Computed values

Q: What does r2SCAN meta-GGA give for a Ti atom (bonded to 5 N at 2.02 to 2.19 Å and 1 Cl at 2.54 Å; bonded to the added Cl; in the electrode's outer plane) at Cl on O's site (2.3 Å into the monoclinic ZrO2(010) from the electrode's outer plane) in a stack of TiN(001)/monoclinic ZrO<sub>2</sub>(010)/TiN(001) capacitor (remark: one small model of the interface; the stack has a lower, rebuilt form; includes a wider rearrangement of the stack; the stack's own moments are left out)?
A: The Bader charge of Ti (ground state) is 1.78 e.

Task: estimate the r2SCAN on r2SCAN+rVV10 geometries result for a surface Ti atom (bonded to 3 N, and to N of the adsorbate; 0.7 Å above the adsorbate-free surface's top heavy atom) beside intact adsorbed NH2 on (111)-oriented TiN with one NH on every N site of the next growth layer (θ = 1.08 nm⁻²) (remark: an idealized termination; at best metastable, as a reacted form is lower; a bond of the surface opens).
Answer: Bader charge of Ti (ground state) 2.09 e and Bader charge of Ti (with the core hole, counting its charge) 1.73 e

Q: What does r2SCAN meta-GGA give for Sc on Hf's site next to Ti on Hf's site in monoclinic HfO2 (P21/c) (charge -1, atom: Ti with 7 O at 1.83 to 2.34 Å, part of the defect)?
A: The Bader charge of Ti (ground state) is 2.30 e.

Task: estimate the r2SCAN meta-GGA result for a Ti atom (bonded to 6 N at 1.77 to 2.41 Å; bonded to the added N; in the electrode's outer plane) at N on O's site (1.9 Å into the amorphous Al2O3 from the electrode's outer plane) in a stack of amorphous Al2O3 between TiN(001) electrodes with 5.2 more O per nm² (remark: one small model of the interface; the stack has a lower, rebuilt form).
Answer: Bader charge of Ti (ground state) 1.97 e

Q: What does r2SCAN on r2SCAN+rVV10 geometries give for a Ti atom (in F2HOTi; bonded to 2 F and O, and to 2 O of the surface) of the adsorbed product of the step O-TiF3* + H2O → O-TiF2(OH)* + HF (earlier: TiF4 binds at O-H and loses F as HF) on hydroxylated anatase TiO2(001), with 4.7 terminal OH per nm² (coverage 0.78 per nm²) (remark: the real surface's full reconstruction is left out; the product may have lower forms)?
A: The Bader charge of Ti (ground state) is 2.36 e.